With r2SCAN+rVV10, we obtain for P-31m Ta2N(0001) on P63/mmc WS2(0001) a shortest film–substrate distance of 2.47 Å and a dipole-induced potential shift at the interface of 0.318 eV. With r2SCAN with HSE06 band edges, we obtain for a CaGe/SiGe(110) Schottky contact an electron injection barrier of 0.680 eV and a hole injection barrier of 0.354 eV. Calculations on P63/mmc Ru(0001) on F-43m InP(111)B with r2SCAN+rVV10 (remark: this method failed a lab check: work of separation) yield an ideal work of separation of 3.63 J/m2. With r2SCAN+rVV10 with HSE06 band edges, we obtain for LiI(110) (Fm-3m) grown on CuInS2(101) (I-42d) a valence band discontinuity ΔE_v (positive if higher in LiI) of -1.39 eV and a conduction band discontinuity ΔE_c (positive if higher in LiI) of 2.38 eV.